Calculated properties

HSE06 hybrid DFT run on silicon, monovacancy neighboring substitutional sulfur, total spin moment of 1 μB in the +1 charge state and 0 μB in the 0 charge state (remark: the spin is unsure) finished: configuration coordinate displacement ΔQ for the +1/0 transition = 4.20 amu^½ Å, ΔR_max between charge states +1 and 0 = 0.42 Å
HISS run on monoclinic HfO2 (P21/c), Os on Hf's site, net spin 2 μB at charge 0 and 1 μB at charge -1 finished: configuration coordinate displacement ΔQ for the 0/-1 transition = 1.55 amu^½ Å, ΔR_max between charge states 0 and -1 = 0.13 Å
HSE06 hybrid DFT run on beta-Si3N4 (P63/m), As on Si's site, net spin 1 μB at charge -4 and 0 μB at charge -5 (remark: it has rearranged away from the named sites; one charge is never the lowest (negative U); an unsure charge correction) finished: configuration coordinate displacement ΔQ for the -4/-5 transition = 2.65 amu^½ Å, ΔR_max between charge states -4 and -5 = 0.23 Å
HSE06 hybrid DFT run on α-quartz SiO2 (P3221), interstitial Si, net spin 0 μB at charge +2 and 1 μB at charge +1, in a metastable form at charge +2 finished: configuration coordinate displacement ΔQ for the +2/+1 transition = 7.72 amu^½ Å, ΔR_max between charge states +2 and +1 = 0.80 Å